{"compound": "NaPuSn2Te4", "space_group": "P2/m", "method": "r²SCAN+rVV10", "formation energy [eV per atom]": -0.77}